First-principles data

Compound, Symmetry, System, Theory, Remark, γ_surf [J/m^2]
half-Heusler ZrIrSb(331) surface, -, -, r²SCAN, may be polar, 1.9
Ca2Ru2O7, Fd-3m, (111) surface, r²SCAN, may be polar, 1.2
Sr2BeO3(130) surface, #15, -, r²SCAN, -, 0.7
manganese aluminum germanide(010) surface, #43, -, r²SCAN, -, 1.1
perfluoroethane(100) surface, #12, -, r2SCAN+D4, -, 0.1
MoMn2P12(001) surface, #15, non-spin-polarized, r²SCAN, -, 1.6
Co2AlGe(211) surface, #225, -, r²SCAN, -, 1.9
CsNdCdTe3(010) surface, #63, -, r2SCAN+rVV10, -, 0.3